| crystal | case | functional | remark | result |
|---|---|---|---|---|
| bare Ru(0001) slab | reaction C3H7O* + H2 → iPrOH + H* at a full inhibitor layer of isopropanol (bound by iPrOH → C3H7O* + ½ H2; 3.8 per nm²), 1.57 nm² slab cell, gas phase at 10 Pa | transition-state theory on r2SCAN+rVV10 | this method missed its lab check on layers' densities and losses; a lower path may exist | log10 of the reverse rate constant in s⁻¹ at 250 °C 8.0; log10 of the reaction probability at 250 °C -4.6 |
| amorphous HfO2 film surface with an areal OH density of 6.7/nm² | reaction O-H* + Hf(OiPr)4 → O-Hf(OiPr)3* + iPrOH (Hf(OiPr)4 = tetraisopropoxohafnium) at a full inhibitor layer of (dimethylamino)trimethylsilane (bound by SiMe3(NMe2) + H* → SiC3H9* + C2H7N; 2.5 per nm²), 1.19 nm² slab cell, gas phase at 10 Pa | transition-state theory on optB88-vdW//r2SCAN+rVV10 | not checked against measurements; a surface atom is drawn up, over an unknown barrier; from a constrained structure, not a true saddle; one patch of a glass that a learned potential made; the top may be a constrained point on the way into the layer; with estimated vibrations | log10 of the reverse rate constant in s⁻¹ at 250 °C 10.4; log10 of the reaction probability at 250 °C -6.4 |
| bare W(110) slab | reaction MoCp2H2 → MoH(C5H5)2* + H* (MoCp2H2 = bis(cyclopentadienyl)dihydridomolybdenum) at a full inhibitor layer of aniline (bound by aniline → C6H6N* + ½ H2; 2.7 per nm²), less one molecule per cell,, 1.48 nm² slab cell, gas phase at 10 Pa | transition-state theory on optB88-vdW//r2SCAN+rVV10 | not checked against measurements; from a constrained structure, not a true saddle; other bonds change too; with estimated vibrations | log10 of the reverse rate constant in s⁻¹ at 250 °C 9.3 |
| β-Si3N4(0001) with 6.0 OH and 6.0 NH per nm², carrying the product of O-H* + Mo(NMe2)4 → O-Mo(NMe2)3* + HNMe2 | reaction Mo(NMe2)3* + H2 → MoH(NMe2)2* + HNMe2, 1.50 nm² slab cell, gas phase at 10 Pa | transition-state theory on ωB97M-V//r2SCAN+rVV10 | not checked against measurements; the precursor's own reaction is doubtful; the slab has a lower form | log10 of the reverse rate constant in s⁻¹ at 250 °C 5.2; log10 of the reaction probability at 250 °C -14.0 |
| bare Mo(110) slab | reaction HfCp2Me2 → HfC6H8* + C5H5* + CH3* (in which further bonds part too; HfCp2Me2 = bis(cyclopentadienyl)dimethylhafnium), 1.12 nm² slab cell, gas phase at 10 Pa | transition-state theory on rev-vdW-DF2//r2SCAN+rVV10 | this method missed its lab check on sticking probabilities; a higher saddle may lie on the way; other bonds change too; the saddle covers only part of the step; with estimated vibrations | log10 of the reverse rate constant in s⁻¹ at 250 °C -2.7; log10 of the reaction probability at 250 °C 0.0 |
| bare TiN(100) surface | reaction 2 C2H5S* → C4H10S* + S* at a full inhibitor layer of ethanethiol (bound by EtSH → C2H5S* + ½ H2; 5.0 per nm²), supercell area of 1.78 nm² | transition-state theory on r2SCAN+rVV10 | this method missed its lab check on layers' densities and losses; other bonds change too; the products may lie far above their lowest places; with estimated vibrations | log10 of the reverse rate constant in s⁻¹ at 250 °C -0.1 |
| bare Cu(111) slab | reaction TiBr4 → TiBr3* + Br* at a full inhibitor layer of butanethiol (bound by BuSH → C4H9S* + ½ H2; 6.1 per nm²), 1.48 nm² slab cell, gas phase at 10 Pa | transition-state theory on optB88-vdW//r2SCAN+rVV10 | not checked against measurements; a product has no bond to the surface, and might desorb; an inhibitor lifts off the surface, over an unknown barrier; from a constrained structure, not a true saddle; includes a rearrangement of the surface; the inhibitors move aside, over an unknown barrier; the top may be a constrained point on the way into the layer; with estimated vibrations | log10 of the reverse rate constant in s⁻¹ at 400 °C -7.2 |
| amorphous Al2O3 film surface with an areal OH density of 7.2/nm² | reaction O-H* + SiMe2(C2H4CF3)(NMe2) → O-SiMe2(C2H4CF3)* + HNMe2 (SiMe2(C2H4CF3)(NMe2) = (dimethylamino)dimethyl(3,3,3-trifluoropropyl)silane), 1.11 nm² slab cell, gas phase at 10 Pa | transition-state theory on HSE06-D3(BJ)//r2SCAN+rVV10 | r2SCAN+rVV10 missed its lab check on sticking probabilities; a higher saddle may lie on the way; one patch of a glass that a learned potential made; the saddle covers only part of the step; the slab has a lower form | log10 of the reverse rate constant in s⁻¹ at 250 °C -4.5 |
| wurtzite-type CoO(0001) surface with a bridging OH coverage of 5.7 nm⁻² (model of the native oxide of Co) | reaction [C4H9O3P]H* + HfCl4 → [C4H9O3P]HfCl3* + HCl at a full inhibitor layer of butylphosphonic acid (bound by BuPO3H2 → PC4H10O3* + H*; 2.8 per nm²), 1.40 nm² slab cell, gas phase at 10 Pa | transition-state theory on optB88-vdW//r2SCAN+rVV10 | not checked against measurements; a chelated product may be lower; from a constrained structure, not a true saddle; the rate leaves out the wait in a deeper state, so may be far too fast; the top is only an upper limit; the top may be a constrained point on the way into the layer; this method nearly closes the oxide's gap; with estimated vibrations | log10 of the reverse rate constant in s⁻¹ at 250 °C 3.6 |
| hydroxylated monoclinic ZrO2(-111), with 4.5 bridging OH per nm², carrying the product of O-H* + Ru(dmpd)2 → O-Ru(dmpd)* + Hdmpd | reaction Ru(dmpd)* + H2 → RuH(dmpd)* + H* (with that H on an atom that held the fragment), 1.33 nm² slab cell, gas phase at 10 Pa | transition-state theory on r2SCAN+rVV10 | not checked against measurements; the precursor's own reaction is doubtful | log10 of the reverse rate constant in s⁻¹ at 250 °C 6.0 |
| hydroxylated hexagonal La2O3(0001), with 10.0 OH per nm² | reaction O-H* + HfCl4 → O-HfCl3* + HCl, 1.20 nm² cell, gas at 10 Pa | transition-state theory on rev-vdW-DF2//r2SCAN+rVV10 | this method missed its lab check on sticking probabilities; a higher saddle may lie on the way; other bonds change too; the saddle may be that of another motion; the slab has a lower form; the surface has many forms, and lower ones may exist | log10 of the reverse rate constant in s⁻¹ at 250 °C 10.9 |
| bare Ir(111) | reaction Ru(EtCp)2 → Ru(EtCp)* + EtCp* (Ru(EtCp)2 = bis(ethylcyclopentadienyl)ruthenium) at a full inhibitor layer of aniline (bound by aniline → aniline*; 1.3 per nm²), less one molecule per cell,, 1.59 nm² cell, gas at 10 Pa | transition-state theory on r2SCAN+rVV10 | not checked against measurements; from a constrained structure, not a true saddle; with estimated vibrations | log10 of the reverse rate constant in s⁻¹ at 250 °C 4.0; log10 of the reaction probability at 250 °C 0.0 |
| bare tetragonal W2N(001), β-Mo2N-type | reaction HfCl4 → HfCl3* + Cl*, 1.46 nm² slab cell, gas phase at 10 Pa | transition-state theory on rev-vdW-DF2//r2SCAN+rVV10 | this method missed its lab check on sticking probabilities; a structure isn't fully relaxed; its electronic state is in doubt; the slab has a lower form | log10 of the reverse rate constant in s⁻¹ at 250 °C 11.4 |
| bare cubic TaN(100), distorted | reaction Ta(NMe2)5 → Ta(NMe2)4* + NMe2* (Ta(NMe2)5 = pentakis(dimethylamido)tantalum) at a full inhibitor layer of bis(dimethylamino)dimethylsilane (bound by SiMe2(NMe2)2 → SiC4H12N* + C2H6N*; 1.3 per nm²), 1.54 nm² slab cell, gas phase at 10 Pa | transition-state theory on r2SCAN+rVV10 | not checked against measurements; a product has no bond to the surface, and might desorb; from a constrained structure, not a true saddle; its electronic state is in doubt; the ideal slab's distortion is peculiar to this cell; with estimated vibrations | log10 of the reverse rate constant in s⁻¹ at 250 °C 3.2 |
| α-cristobalite SiO2(101) (Si-H coverage 4.9 nm⁻²) | reaction Si-H* + Mo(PhEt)2 → Si-Mo(PhEt)(PhEt·H)* (Mo(PhEt)2 = bis(ethylbenzene)molybdenum), 1.63 nm² slab cell, gas phase at 10 Pa | transition-state theory on r2SCAN+rVV10 | this method missed its lab check on sticking probabilities; a lower path may exist; the path runs on past a lower product; the saddle may be that of another motion; with estimated vibrations | log10 of the reverse rate constant in s⁻¹ at 250 °C 8.8 |
| bare (001) face of TiSi2 in the C54 structure (Strukturbericht notation) | reaction [C2H3O2]* + Hf(NMe2)4 → NMe2* + [C2H3O2]Hf(NMe2)3* (Hf(NMe2)4 = tetrakis(dimethylamido)hafnium) at a full inhibitor layer of acetic acid (bound by AcOH → C2H3O2* + H*; 3.2 per nm²), 1.57 nm² slab cell, gas phase at 10 Pa | transition-state theory on rev-vdW-DF2//r2SCAN+rVV10 | not checked against measurements; from a constrained structure, not a true saddle; the slab has a lower form; with estimated vibrations | log10 of the reverse rate constant in s⁻¹ at 250 °C 11.3 |